Relaxed structures from a DFT study of the Ti adatom on Si/Ti-terminated C54 TiSi2(100)

They can include metastable forms and reference structures, such as a clean host or a free molecule. Learned potentials proposed many of the starting structures, and made any amorphous part.

A slab (96 Si and 48 Ti atoms), relaxed in r2SCAN with the first 54 atoms held:
144
Lattice="11.4295 -11.8382 0 6.3389 11.8382 0 0 0 23" pbc="T T F"
Ti 11.534 -8.879 6.5
Si 9.605 -6.881 6.5
Si 7.747 -4.957 6.5
Si 13.67 -4.957 6.5
Ti 5.819 -2.96 6.5
Ti 11.742 -2.96 6.5
Si 3.89 -0.962 6.5
Si 9.813 -0.962 6.5
Si 15.735 -0.962 6.5
Si 2.033 0.962 6.5
Si 7.956 0.962 6.5
Si 13.878 0.962 6.5
Ti 6.027 2.96 6.5
Ti 11.95 2.96 6.5
Si 4.098 4.957 6.5
Si 10.021 4.957 6.5
Si 8.164 6.881 6.5
Ti 6.235 8.879 6.5
Si 9.501 -9.84 7.695
Si 7.643 -7.917 7.695
Ti 5.715 -5.919 7.695
Ti 11.637 -5.919 7.695
Si 3.786 -3.921 7.695
Si 9.709 -3.921 7.695
Si 15.631 -3.921 7.695
Si 1.929 -1.998 7.695
Si 7.851 -1.998 7.695
Si 13.774 -1.998 7.695
Ti 0 0 7.695
Ti 5.923 0 7.695
Ti 11.845 0 7.695
Si 3.994 1.998 7.695
Si 9.917 1.998 7.695
Si 2.137 3.921 7.695
Si 8.06 3.921 7.695
Ti 6.131 5.919 7.695
Si 12.462 -9.84 8.889
Si 10.605 -7.917 8.889
Ti 8.676 -5.919 8.889
Si 6.747 -3.921 8.889
Si 12.67 -3.921 8.889
Si 4.89 -1.998 8.889
Si 10.813 -1.998 8.889
Ti 2.961 0 8.889
Ti 8.884 0 8.889
Ti 14.807 0 8.889
Si 6.955 1.998 8.889
Si 12.878 1.998 8.889
Si 5.098 3.921 8.889
Si 11.021 3.921 8.889
Ti 3.169 5.919 8.889
Ti 9.092 5.919 8.889
Si 7.163 7.917 8.889
Si 5.306 9.84 8.889
Si 10.517 -10.86 10.061
Ti 8.572 -8.879 10.069
Si 12.55 -6.898 10.061
Si 4.803 -4.941 10.061
Si 10.725 -4.941 10.061
Ti 2.857 -2.96 10.069
Ti 8.78 -2.96 10.069
Ti 14.703 -2.96 10.069
Si 6.835 -0.979 10.061
Si 12.758 -0.979 10.061
Si 5.011 0.978 10.061
Si 10.934 0.978 10.061
Ti 3.065 2.96 10.069
Ti 8.988 2.96 10.069
Si 7.043 4.941 10.061
Si 12.966 4.941 10.061
Si 5.219 6.898 10.061
Si 7.251 10.86 10.061
Ti 11.534 -8.879 11.317
Si 9.604 -6.853 11.277
Si 7.748 -4.986 11.277
Si 13.671 -4.986 11.277
Ti 5.819 -2.96 11.317
Ti 11.742 -2.96 11.317
Si 3.889 -0.934 11.277
Si 9.812 -0.934 11.277
Si 15.735 -0.934 11.277
Si 2.033 0.934 11.277
Si 7.956 0.934 11.277
Si 13.879 0.934 11.277
Ti 6.027 2.96 11.317
Ti 11.95 2.96 11.317
Si 4.097 4.985 11.277
Si 10.02 4.986 11.277
Si 8.164 6.853 11.277
Ti 6.235 8.879 11.317
Si 7.694 -7.929 12.449
Si 9.658 -3.909 12.449
Si 15.581 -3.909 12.449
Si 1.979 -2.01 12.449
Si 7.902 -2.01 12.449
Si 13.825 -2.01 12.449
Si 3.944 2.01 12.449
Si 9.866 2.01 12.449
Si 15.789 2.01 12.449
Si 2.187 3.909 12.449
Si 8.11 3.909 12.449
Si 10.075 7.929 12.449
Ti 5.715 -5.919 12.516
Ti 11.637 -5.919 12.516
Ti 0 0 12.516
Ti 5.923 0 12.516
Ti 11.845 0 12.516
Ti 6.131 5.919 12.516
Si 10.492 -7.864 13.705
Ti 8.676 -5.919 13.671
Si 6.86 -3.974 13.705
Si 12.783 -3.974 13.705
Si 4.777 -1.945 13.705
Si 10.7 -1.945 13.705
Si 16.623 -1.945 13.705
Ti 2.961 0 13.671
Ti 8.884 0 13.671
Ti 14.807 0 13.671
Si 1.146 1.945 13.705
Si 7.068 1.945 13.705
Si 12.991 1.945 13.705
Si 4.985 3.974 13.705
Si 10.908 3.974 13.705
Ti 3.169 5.919 13.671
Ti 9.092 5.919 13.671
Si 7.276 7.864 13.705
Si 10.448 -10.513 14.643
Si 12.619 -7.245 14.643
Si 4.733 -4.594 14.643
Si 10.656 -4.594 14.643
Si 6.904 -1.326 14.643
Si 12.827 -1.325 14.643
Si 4.941 1.326 14.643
Si 10.864 1.325 14.643
Si 7.113 4.594 14.643
Si 13.035 4.594 14.643
Si 5.149 7.245 14.643
Si 7.321 10.513 14.643
Ti 8.572 -8.879 14.839
Ti 2.857 -2.96 14.839
Ti 8.78 -2.96 14.839
Ti 14.703 -2.96 14.839
Ti 3.065 2.96 14.839
Ti 8.988 2.96 14.839

A slab (96 Si and 49 Ti atoms), relaxed in r2SCAN with the first 54 atoms held:
145
Lattice="11.4295 -11.8382 0 6.3389 11.8382 0 0 0 23" pbc="T T F"
Ti 11.534 -8.879 6.5
Si 9.605 -6.881 6.5
Si 7.747 -4.957 6.5
Si 13.67 -4.957 6.5
Ti 5.819 -2.96 6.5
Ti 11.742 -2.96 6.5
Si 3.89 -0.962 6.5
Si 9.813 -0.962 6.5
Si 15.735 -0.962 6.5
Si 2.033 0.962 6.5
Si 7.956 0.962 6.5
Si 13.878 0.962 6.5
Ti 6.027 2.96 6.5
Ti 11.95 2.96 6.5
Si 4.098 4.957 6.5
Si 10.021 4.957 6.5
Si 8.164 6.881 6.5
Ti 6.235 8.879 6.5
Si 9.501 -9.84 7.695
Si 7.643 -7.917 7.695
Ti 5.715 -5.919 7.695
Ti 11.637 -5.919 7.695
Si 3.786 -3.921 7.695
Si 9.709 -3.921 7.695
Si 15.631 -3.921 7.695
Si 1.929 -1.998 7.695
Si 7.851 -1.998 7.695
Si 13.774 -1.998 7.695
Ti 0 0 7.695
Ti 5.923 0 7.695
Ti 11.845 0 7.695
Si 3.994 1.998 7.695
Si 9.917 1.998 7.695
Si 2.137 3.921 7.695
Si 8.06 3.921 7.695
Ti 6.131 5.919 7.695
Si 12.462 -9.84 8.889
Si 10.605 -7.917 8.889
Ti 8.676 -5.919 8.889
Si 6.747 -3.921 8.889
Si 12.67 -3.921 8.889
Si 4.89 -1.998 8.889
Si 10.813 -1.998 8.889
Ti 2.961 0 8.889
Ti 8.884 0 8.889
Ti 14.807 0 8.889
Si 6.955 1.998 8.889
Si 12.878 1.998 8.889
Si 5.098 3.921 8.889
Si 11.021 3.921 8.889
Ti 3.169 5.919 8.889
Ti 9.092 5.919 8.889
Si 7.163 7.917 8.889
Si 5.306 9.84 8.889
Si 12.572 -6.857 10.083
Si 4.804 -4.954 10.068
Si 10.723 -4.935 10.08
Ti 8.788 -2.955 10.084
Ti 14.709 -2.974 10.076
Si 6.834 -0.978 10.059
Si 12.761 -0.97 10.074
Si 5.001 0.968 10.066
Si 10.937 0.985 10.068
Si 16.834 0.961 10.054
Ti 14.916 2.949 10.068
Ti 3.058 2.966 10.058
Ti 8.984 2.963 10.071
Si 7.042 4.933 10.052
Si 12.972 4.944 10.069
Si 5.217 6.88 10.058
Ti 9.193 8.874 10.066
Si 7.26 10.861 10.065
Ti 11.533 -8.883 11.173
Si 9.652 -6.897 11.312
Si 7.759 -4.986 11.293
Ti 5.818 -2.958 11.324
Si 3.872 -0.941 11.282
Si 9.825 -0.925 11.284
Si 15.783 -0.932 11.289
Si 7.928 0.945 11.27
Si 13.921 0.938 11.291
Si 1.996 0.973 11.299
Ti 6.007 2.963 11.315
Ti 11.963 2.955 11.346
Si 4.052 4.963 11.29
Si 10.014 4.974 11.277
Si 8.15 6.851 11.275
Ti 6.248 8.874 11.304
Si 13.653 -4.971 11.354
Ti 11.735 -2.95 11.356
Si 7.748 -7.926 12.418
Si 13.956 -2.067 12.366
Si 7.904 -2.001 12.445
Si 3.877 2.009 12.398
Si 9.819 2.048 12.408
Ti 6.115 5.873 12.444
Si 10.056 7.917 12.422
Si 9.546 -9.808 12.512
Si 9.697 -3.9 12.52
Ti 5.917 -0.018 12.511
Ti 11.859 0.033 12.533
Si 2.089 3.878 12.491
Si 8.04 3.943 12.472
Ti 12.051 5.908 12.514
Si 4.249 7.882 12.491
Si 8.287 9.811 12.484
Ti 11.456 -11.777 12.575
Ti 11.604 -5.95 12.602
Ti 8.677 -5.91 13.678
Si 6.867 -3.977 13.711
Si 4.765 -1.969 13.727
Si 10.616 -1.872 13.695
Si 16.639 -1.841 13.723
Ti 2.975 -0.028 13.66
Ti 8.872 0.039 13.671
Ti 14.719 -0.049 13.686
Si 7.066 1.95 13.65
Si 13.063 1.977 13.729
Si 10.89 3.996 13.744
Ti 3.267 5.913 13.69
Ti 9.103 5.907 13.66
Si 7.218 7.78 13.682
Si 5.022 3.951 13.78
Ti 11.526 -8.858 13.933
Si 12.804 -4.312 14.117
Si 12.843 -1.692 14.429
Si 4.906 1.426 14.534
Si 4.724 -4.548 14.604
Si 6.902 -1.325 14.621
Si 10.811 1.514 14.572
Si 13.084 4.522 14.583
Ti 8.768 -8.803 14.791
Ti 14.868 -3.128 14.827
Ti 2.881 2.893 14.765
Ti 8.863 3.1 14.83
Ti 9.134 8.833 14.811
Si 7.29 10.546 14.786
Si 10.622 -4.627 14.902
Ti 8.768 -2.934 14.855
Si 16.605 0.95 14.93
Si 6.951 4.975 14.887
Si 5.39 6.839 14.903
Si 12.8 -6.873 14.976
Si 1.152 1.011 15.132
Si 10.479 -6.932 15.199

A slab (96 Si and 49 Ti atoms), relaxed in r2SCAN with the first 54 atoms held:
145
Lattice="11.4295 -11.8382 0 6.3389 11.8382 0 0 0 23" pbc="T T F"
Ti 11.534 -8.879 6.5
Si 9.605 -6.881 6.5
Si 7.747 -4.957 6.5
Si 13.67 -4.957 6.5
Ti 5.819 -2.96 6.5
Ti 11.742 -2.96 6.5
Si 3.89 -0.962 6.5
Si 9.813 -0.962 6.5
Si 15.735 -0.962 6.5
Si 2.033 0.962 6.5
Si 7.956 0.962 6.5
Si 13.878 0.962 6.5
Ti 6.027 2.96 6.5
Ti 11.95 2.96 6.5
Si 4.098 4.957 6.5
Si 10.021 4.957 6.5
Si 8.164 6.881 6.5
Ti 6.235 8.879 6.5
Si 9.501 -9.84 7.695
Si 7.643 -7.917 7.695
Ti 5.715 -5.919 7.695
Ti 11.637 -5.919 7.695
Si 3.786 -3.921 7.695
Si 9.709 -3.921 7.695
Si 15.631 -3.921 7.695
Si 1.929 -1.998 7.695
Si 7.851 -1.998 7.695
Si 13.774 -1.998 7.695
Ti 0 0 7.695
Ti 5.923 0 7.695
Ti 11.845 0 7.695
Si 3.994 1.998 7.695
Si 9.917 1.998 7.695
Si 2.137 3.921 7.695
Si 8.06 3.921 7.695
Ti 6.131 5.919 7.695
Si 12.462 -9.84 8.889
Si 10.605 -7.917 8.889
Ti 8.676 -5.919 8.889
Si 6.747 -3.921 8.889
Si 12.67 -3.921 8.889
Si 4.89 -1.998 8.889
Si 10.813 -1.998 8.889
Ti 2.961 0 8.889
Ti 8.884 0 8.889
Ti 14.807 0 8.889
Si 6.955 1.998 8.889
Si 12.878 1.998 8.889
Si 5.098 3.921 8.889
Si 11.021 3.921 8.889
Ti 3.169 5.919 8.889
Ti 9.092 5.919 8.889
Si 7.163 7.917 8.889
Si 5.306 9.84 8.889
Si 10.519 -10.851 10.054
Ti 8.572 -8.878 10.061
Si 12.558 -6.893 10.061
Si 4.805 -4.955 10.059
Si 10.728 -4.945 10.058
Ti 2.857 -2.959 10.081
Ti 8.774 -2.963 10.078
Ti 14.709 -2.956 10.078
Si 6.84 -0.986 10.078
Si 12.755 -0.974 10.058
Si 4.994 0.959 10.058
Si 10.925 0.974 10.061
Ti 3.073 2.952 10.06
Ti 8.98 2.967 10.06
Si 12.963 4.933 10.054
Si 7.06 4.96 10.058
Si 5.214 6.905 10.078
Si 7.249 10.875 10.059
Ti 6.027 2.96 11.174
Ti 11.554 -8.885 11.322
Si 9.625 -6.861 11.262
Si 7.752 -4.997 11.275
Si 13.681 -4.983 11.288
Ti 5.838 -2.977 11.348
Ti 11.742 -2.96 11.314
Si 3.957 -0.921 11.32
Si 9.803 -0.936 11.288
Si 15.731 -0.922 11.275
Si 2.074 0.945 11.277
Si 13.858 0.942 11.261
Si 7.915 0.979 11.305
Ti 11.929 2.967 11.322
Si 4.139 4.941 11.305
Si 9.98 4.975 11.277
Si 8.095 6.84 11.32
Ti 6.215 8.896 11.347
Si 7.709 -7.94 12.41
Si 9.671 -3.924 12.438
Si 2.077 -1.995 12.372
Si 13.812 -1.995 12.438
Si 9.822 1.995 12.408
Si 15.774 2.021 12.409
Si 2.232 3.925 12.408
Si 9.975 7.915 12.371
Ti 11.439 -11.802 12.498
Ti 11.641 -5.93 12.511
Si 15.615 -3.904 12.516
Si 7.869 -2.014 12.516
Ti 11.843 0.012 12.511
Si 4.042 2.037 12.497
Si 8.012 3.883 12.498
Ti 12.044 5.885 12.498
Ti 5.967 0.039 12.606
Ti 6.086 5.88 12.606
Si 10.521 -7.897 13.707
Ti 8.72 -5.965 13.657
Ti 14.587 -5.908 13.673
Si 6.996 -4.06 13.657
Si 12.781 -3.967 13.7
Si 10.703 -1.952 13.7
Si 16.488 -1.858 13.657
Ti 2.848 -0.006 13.695
Ti 8.896 -0.011 13.673
Ti 14.764 0.046 13.657
Si 1.199 2.006 13.687
Si 12.962 1.978 13.707
Si 10.854 3.914 13.687
Ti 9.206 5.927 13.696
Ti 6.027 2.96 13.93
Si 4.789 -1.576 14.166
Si 7.265 7.497 14.164
Si 4.824 -4.339 14.408
Si 7.23 10.263 14.41
Si 10.45 -10.462 14.571
Si 12.669 -7.305 14.6
Si 10.673 -4.604 14.624
Si 12.81 -1.314 14.624
Si 10.815 1.386 14.6
Si 13.033 4.545 14.57
Ti 8.572 -8.878 14.82
Ti 2.857 -2.958 14.779
Ti 8.798 2.892 14.773
Ti 3.256 3.028 14.772
Ti 8.808 -2.993 14.853
Ti 14.676 -2.926 14.853
Si 6.969 -1.283 14.916
Si 5.085 7.203 14.916
Si 4.757 0.956 14.962
Si 7.296 4.964 14.962
Si 7.086 1.027 15.172
Si 4.968 4.893 15.172

A slab (96 Si and 49 Ti atoms), relaxed in r2SCAN with the first 54 atoms held:
145
Lattice="11.4295 -11.8382 0 6.3389 11.8382 0 0 0 23" pbc="T T F"
Ti 11.534 -8.879 6.5
Si 9.605 -6.881 6.5
Si 7.747 -4.957 6.5
Si 13.67 -4.957 6.5
Ti 5.819 -2.96 6.5
Ti 11.742 -2.96 6.5
Si 3.89 -0.962 6.5
Si 9.813 -0.962 6.5
Si 15.735 -0.962 6.5
Si 2.033 0.962 6.5
Si 7.956 0.962 6.5
Si 13.878 0.962 6.5
Ti 6.027 2.96 6.5
Ti 11.95 2.96 6.5
Si 4.098 4.957 6.5
Si 10.021 4.957 6.5
Si 8.164 6.881 6.5
Ti 6.235 8.879 6.5
Si 9.501 -9.84 7.695
Si 7.643 -7.917 7.695
Ti 5.715 -5.919 7.695
Ti 11.637 -5.919 7.695
Si 3.786 -3.921 7.695
Si 9.709 -3.921 7.695
Si 15.631 -3.921 7.695
Si 1.929 -1.998 7.695
Si 7.851 -1.998 7.695
Si 13.774 -1.998 7.695
Ti 0 0 7.695
Ti 5.923 0 7.695
Ti 11.845 0 7.695
Si 3.994 1.998 7.695
Si 9.917 1.998 7.695
Si 2.137 3.921 7.695
Si 8.06 3.921 7.695
Ti 6.131 5.919 7.695
Si 12.462 -9.84 8.889
Si 10.605 -7.917 8.889
Ti 8.676 -5.919 8.889
Si 6.747 -3.921 8.889
Si 12.67 -3.921 8.889
Si 4.89 -1.998 8.889
Si 10.813 -1.998 8.889
Ti 2.961 0 8.889
Ti 8.884 0 8.889
Ti 14.807 0 8.889
Si 6.955 1.998 8.889
Si 12.878 1.998 8.889
Si 5.098 3.921 8.889
Si 11.021 3.921 8.889
Ti 3.169 5.919 8.889
Ti 9.092 5.919 8.889
Si 7.163 7.917 8.889
Si 5.306 9.84 8.889
Si 10.515 -10.857 10.046
Si 7.048 4.945 10.049
Si 5.211 6.889 10.048
Si 12.559 -6.89 10.067
Si 4.803 -4.946 10.078
Si 10.722 -4.933 10.06
Ti 2.857 -2.951 10.069
Ti 8.787 -2.969 10.091
Ti 14.705 -2.968 10.069
Si 6.84 -0.999 10.06
Si 12.76 -0.973 10.076
Si 4.997 0.967 10.077
Si 10.932 0.98 10.071
Ti 14.912 2.949 10.072
Ti 3.068 2.958 10.062
Ti 8.983 2.964 10.081
Si 12.964 4.942 10.081
Si 7.258 10.877 10.06
Ti 11.54 -8.888 11.298
Si 9.62 -6.866 11.277
Si 7.756 -4.989 11.298
Si 13.689 -4.972 11.301
Ti 11.739 -2.96 11.349
Si 3.867 -0.942 11.292
Si 9.818 -0.937 11.296
Si 15.753 -0.935 11.264
Si 7.914 0.932 11.273
Si 13.894 0.935 11.287
Si 2.057 0.972 11.298
Ti 6.008 2.969 11.294
Si 4.086 4.966 11.27
Si 10.001 4.975 11.295
Si 8.153 6.865 11.266
Ti 6.23 8.882 11.282
Ti 5.822 -2.963 11.351
Ti 11.945 2.954 11.361
Si 7.766 -7.978 12.413
Ti 11.637 -5.899 12.449
Si 13.937 -2.05 12.383
Ti 0.007 0.013 12.436
Si 9.8 2.02 12.409
Ti 6.132 5.921 12.444
Si 10.002 7.967 12.412
Si 9.734 -3.95 12.543
Si 15.646 -3.956 12.468
Si 7.918 -2.036 12.467
Ti 5.922 -0.058 12.533
Ti 11.842 0.023 12.539
Si 3.99 2.026 12.503
Si 15.868 1.96 12.49
Si 2.126 3.936 12.48
Si 8.023 3.933 12.48
Ti 12.049 5.895 12.55
Si 8.238 9.867 12.472
Ti 3.205 5.894 13.649
Si 10.603 -7.822 13.706
Ti 8.659 -5.956 13.674
Si 6.891 -4.008 13.738
Si 10.616 -1.881 13.71
Si 16.695 -1.915 13.674
Ti 2.939 0.005 13.667
Ti 8.822 0.04 13.683
Ti 14.793 -0.025 13.671
Si 1.085 1.947 13.713
Si 6.891 1.948 13.739
Si 5.103 3.992 13.73
Ti 9.076 5.932 13.665
Si 7.183 7.86 13.657
Si 4.739 -1.895 13.838
Si 13.024 1.905 13.778
Si 10.829 3.989 13.767
Si 12.727 -4.215 14.005
Si 12.845 -1.623 14.463
Si 4.65 -4.408 14.558
Si 10.762 1.5 14.588
Si 13.098 4.372 14.563
Si 6.944 -1.429 14.682
Ti 8.75 -9.012 14.818
Si 12.533 -6.843 14.837
Ti 14.839 -3.105 14.796
Si 4.855 1.097 14.835
Ti 3.071 3.041 14.819
Ti 8.777 3.07 14.848
Si 5.313 6.862 14.831
Ti 9.017 8.998 14.826
Si 10.618 -10.935 14.862
Si 10.733 -5.082 14.938
Ti 8.862 -3.086 14.873
Si 7.131 10.906 14.861
Si 6.992 5.078 14.961
Ti 5.989 2.99 15.912

A slab (96 Si and 49 Ti atoms), relaxed in r2SCAN with the first 54 atoms held:
145
Lattice="11.4295 -11.8382 0 6.3389 11.8382 0 0 0 23" pbc="T T F"
Ti 11.534 -8.879 6.5
Si 9.605 -6.881 6.5
Si 7.747 -4.957 6.5
Si 13.67 -4.957 6.5
Ti 5.819 -2.96 6.5
Ti 11.742 -2.96 6.5
Si 3.89 -0.962 6.5
Si 9.813 -0.962 6.5
Si 15.735 -0.962 6.5
Si 2.033 0.962 6.5
Si 7.956 0.962 6.5
Si 13.878 0.962 6.5
Ti 6.027 2.96 6.5
Ti 11.95 2.96 6.5
Si 4.098 4.957 6.5
Si 10.021 4.957 6.5
Si 8.164 6.881 6.5
Ti 6.235 8.879 6.5
Si 9.501 -9.84 7.695
Si 7.643 -7.917 7.695
Ti 5.715 -5.919 7.695
Ti 11.637 -5.919 7.695
Si 3.786 -3.921 7.695
Si 9.709 -3.921 7.695
Si 15.631 -3.921 7.695
Si 1.929 -1.998 7.695
Si 7.851 -1.998 7.695
Si 13.774 -1.998 7.695
Ti 0 0 7.695
Ti 5.923 0 7.695
Ti 11.845 0 7.695
Si 3.994 1.998 7.695
Si 9.917 1.998 7.695
Si 2.137 3.921 7.695
Si 8.06 3.921 7.695
Ti 6.131 5.919 7.695
Si 12.462 -9.84 8.889
Si 10.605 -7.917 8.889
Ti 8.676 -5.919 8.889
Si 6.747 -3.921 8.889
Si 12.67 -3.921 8.889
Si 4.89 -1.998 8.889
Si 10.813 -1.998 8.889
Ti 2.961 0 8.889
Ti 8.884 0 8.889
Ti 14.807 0 8.889
Si 6.955 1.998 8.889
Si 12.878 1.998 8.889
Si 5.098 3.921 8.889
Si 11.021 3.921 8.889
Ti 3.169 5.919 8.889
Ti 9.092 5.919 8.889
Si 7.163 7.917 8.889
Si 5.306 9.84 8.889
Si 10.515 -10.861 10.043
Si 7.043 4.952 10.043
Si 12.556 -6.884 10.063
Si 4.804 -4.939 10.073
Si 10.719 -4.93 10.061
Ti 2.856 -2.95 10.072
Ti 8.781 -2.959 10.094
Ti 14.706 -2.971 10.068
Si 6.834 -0.992 10.075
Si 12.761 -0.973 10.079
Si 5.004 0.966 10.076
Si 10.935 0.969 10.077
Ti 14.913 2.95 10.07
Ti 3.063 2.961 10.061
Ti 8.989 2.966 10.069
Si 12.967 4.946 10.079
Si 5.212 6.879 10.06
Si 7.259 10.871 10.056
Ti 11.542 -8.89 11.29
Si 9.619 -6.865 11.275
Si 7.755 -4.979 11.303
Si 13.691 -4.972 11.301
Ti 11.74 -2.961 11.349
Si 3.878 -0.941 11.302
Si 9.805 -0.939 11.32
Si 15.751 -0.941 11.265
Si 7.918 0.939 11.27
Si 13.897 0.934 11.282
Si 2.041 0.959 11.281
Ti 5.998 2.985 11.296
Si 4.079 4.959 11.285
Si 10.032 4.983 11.271
Si 8.151 6.864 11.277
Ti 6.235 8.878 11.289
Ti 5.82 -2.964 11.356
Ti 11.951 2.953 11.352
Si 7.763 -7.976 12.414
Ti 11.631 -5.887 12.449
Si 13.939 -2.058 12.386
Ti 0.007 -0.002 12.435
Si 9.812 2.035 12.405
Si 8.06 3.979 12.433
Ti 6.133 5.89 12.447
Si 10.007 7.97 12.417
Si 9.734 -3.945 12.546
Si 1.907 -1.968 12.477
Si 7.873 -2.035 12.536
Ti 11.857 0.018 12.545
Si 3.953 2.019 12.489
Si 15.872 1.956 12.481
Si 2.112 3.944 12.478
Si 4.227 7.869 12.471
Ti 5.921 -0.039 12.559
Ti 12.054 5.896 12.552
Si 6.975 2.066 13.498
Si 12.465 -9.89 13.689
Si 10.606 -7.821 13.689
Ti 8.67 -5.962 13.672
Si 6.9 -4.02 13.74
Si 10.635 -1.899 13.709
Si 16.693 -1.919 13.679
Ti 2.932 0.019 13.674
Ti 8.835 0.037 13.671
Ti 14.79 -0.024 13.667
Si 10.865 3.978 13.737
Ti 3.198 5.895 13.658
Ti 9.088 5.939 13.678
Si 7.185 7.843 13.665
Si 4.761 -1.891 13.832
Si 13.032 1.923 13.759
Si 5.035 3.969 13.76
Si 12.725 -4.2 14
Si 12.864 -1.629 14.48
Si 4.671 -4.391 14.561
Si 10.767 1.486 14.587
Si 13.115 4.383 14.579
Ti 8.762 -9.018 14.813
Si 12.503 -6.817 14.841
Ti 14.856 -3.131 14.801
Si 6.921 -1.306 14.835
Si 4.867 1.274 14.811
Ti 2.966 3.034 14.805
Ti 8.821 3.061 14.829
Ti 9.026 8.997 14.823
Si 10.619 -10.974 14.87
Si 10.72 -5.048 14.934
Ti 8.841 -3.051 14.871
Si 6.936 4.986 14.932
Si 5.346 6.825 14.867
Si 7.138 10.88 14.865
Ti 7.172 1.012 15.696

A slab (96 Si and 49 Ti atoms), relaxed in r2SCAN with the first 54 atoms held:
145
Lattice="11.4295 -11.8382 0 6.3389 11.8382 0 0 0 23" pbc="T T F"
Ti 11.534 -8.879 6.5
Si 9.605 -6.881 6.5
Si 7.747 -4.957 6.5
Si 13.67 -4.957 6.5
Ti 5.819 -2.96 6.5
Ti 11.742 -2.96 6.5
Si 3.89 -0.962 6.5
Si 9.813 -0.962 6.5
Si 15.735 -0.962 6.5
Si 2.033 0.962 6.5
Si 7.956 0.962 6.5
Si 13.878 0.962 6.5
Ti 6.027 2.96 6.5
Ti 11.95 2.96 6.5
Si 4.098 4.957 6.5
Si 10.021 4.957 6.5
Si 8.164 6.881 6.5
Ti 6.235 8.879 6.5
Si 9.501 -9.84 7.695
Si 7.643 -7.917 7.695
Ti 5.715 -5.919 7.695
Ti 11.637 -5.919 7.695
Si 3.786 -3.921 7.695
Si 9.709 -3.921 7.695
Si 15.631 -3.921 7.695
Si 1.929 -1.998 7.695
Si 7.851 -1.998 7.695
Si 13.774 -1.998 7.695
Ti 0 0 7.695
Ti 5.923 0 7.695
Ti 11.845 0 7.695
Si 3.994 1.998 7.695
Si 9.917 1.998 7.695
Si 2.137 3.921 7.695
Si 8.06 3.921 7.695
Ti 6.131 5.919 7.695
Si 12.462 -9.84 8.889
Si 10.605 -7.917 8.889
Ti 8.676 -5.919 8.889
Si 6.747 -3.921 8.889
Si 12.67 -3.921 8.889
Si 4.89 -1.998 8.889
Si 10.813 -1.998 8.889
Ti 2.961 0 8.889
Ti 8.884 0 8.889
Ti 14.807 0 8.889
Si 6.955 1.998 8.889
Si 12.878 1.998 8.889
Si 5.098 3.921 8.889
Si 11.021 3.921 8.889
Ti 3.169 5.919 8.889
Ti 9.092 5.919 8.889
Si 7.163 7.917 8.889
Si 5.306 9.84 8.889
Si 10.52 -10.889 10.051
Si 12.55 -6.893 10.052
Si 4.801 -4.934 10.067
Si 10.723 -4.934 10.06
Ti 8.782 -2.966 10.078
Ti 14.697 -2.949 10.069
Si 6.835 -0.979 10.074
Si 12.759 -0.97 10.056
Si 5.011 0.98 10.073
Si 10.929 0.981 10.052
Ti 3.059 2.974 10.077
Ti 8.992 2.958 10.078
Ti 14.912 2.955 10.052
Si 7.043 4.937 10.066
Si 12.97 4.953 10.076
Si 5.214 6.896 10.076
Ti 9.189 8.884 10.083
Si 7.255 10.853 10.055
Ti 11.564 -8.897 11.275
Si 9.618 -6.864 11.262
Si 7.777 -4.991 11.313
Si 13.647 -4.98 11.276
Ti 5.83 -2.972 11.347
Ti 11.734 -2.954 11.309
Si 3.893 -0.939 11.282
Si 9.815 -0.939 11.283
Si 15.712 -0.945 11.298
Si 2.041 0.934 11.28
Si 7.954 0.942 11.28
Si 13.873 0.954 11.259
Ti 6.027 2.969 11.344
Ti 11.956 2.958 11.32
Si 4.085 4.992 11.281
Si 10.051 4.98 11.276
Si 8.146 6.855 11.282
Ti 6.233 8.887 11.344
Si 7.765 -7.974 12.393
Si 15.46 -3.841 12.385
Si 7.933 -2.023 12.448
Ti 11.842 0.028 12.438
Si 15.843 1.946 12.394
Si 3.898 2.046 12.43
Si 8.153 3.893 12.425
Si 10.042 7.949 12.424
Ti 6.346 11.819 12.446
Ti 11.617 -5.894 12.509
Si 9.717 -3.904 12.525
Si 1.919 -1.965 12.507
Si 13.747 -1.947 12.483
Ti 5.919 0.014 12.547
Si 9.929 1.97 12.477
Si 2.118 3.954 12.521
Ti 6.14 5.899 12.542
Ti 5.708 -5.895 12.554
Si 10.623 -8.013 13.475
Ti 8.721 -5.961 13.67
Si 12.781 -4.02 13.722
Si 4.77 -1.937 13.729
Si 10.763 -1.851 13.738
Ti 3.008 0.005 13.663
Ti 8.858 0.014 13.662
Ti 14.792 0.031 13.664
Si 1.088 1.845 13.73
Si 7.091 1.958 13.734
Si 10.921 3.964 13.665
Ti 3.244 5.945 13.654
Ti 9.124 5.909 13.677
Si 7.357 7.831 13.671
Si 6.908 -3.985 13.761
Si 12.889 1.919 13.79
Si 4.981 3.972 13.752
Si 16.704 -1.736 13.952
Si 5.144 7.555 14.462
Si 4.672 -4.415 14.615
Si 6.945 -1.398 14.625
Si 4.884 1.49 14.609
Si 7.215 4.447 14.62
Si 13.124 4.408 14.553
Ti 8.712 -9.021 14.763
Si 10.745 -4.743 14.817
Ti 8.873 -2.967 14.846
Ti 14.593 -2.782 14.809
Ti 9.129 2.807 14.84
Ti 2.932 3.065 14.829
Si 10.6 -10.949 14.92
Si 12.671 -6.687 14.897
Ti 2.755 -2.802 14.857
Si 12.67 -0.911 14.88
Si 0.905 -0.815 14.945
Si 10.997 0.853 14.91
Ti 10.396 -7.044 15.674
